Q: What does DFT (r2SCAN) give for V_O with added N near the a-Al2O3/a-InGaZn4O7 interface (within non-crystalline InGaZn4O7, 1.0 Å from interface no. 1) (remark: one site in one model; the glass itself may hold the carrier; a nearby site is lower; a lower state of another sort isn't counted; includes a wider rearrangement of the stack; an unsure charge correction; the same calculation in HSE06 missed its lab check)?
A: The ε(+5/+2) − E_VBM, a-InGaZn4O7 is 0.05 eV.

Q: What does hybrid DFT (HSE06) give for W on Hf's site near the interface of amorphous HfO2 on amorphous InGaZn4O7 (0.6 Å into the amorphous HfO2 from interface 1, at a site bonded to 5 O) (remark: one site in one model; one charge is only metastable; this method missed its lab check)?
A: The ε(+2/+1) − E_VBM, a-InGaZn4O7 is 2.92 eV, the E_C − E_t (+2/+1, a-InGaZn4O7) is -0.45 eV, the ε(+2/+1) − E_VBM, a-HfO2 is 2.64 eV and the E_C − E_t (+2/+1, a-HfO2) is 2.91 eV.